C7GeSi6 (No. 160), -0.5% uniaxial strain along [11-20]; PBE (remark: doubtful); average electron effective mass: 0.42 m0
GeN4SiZr (No. 6); LDA; average electron effective mass: 0.43 m0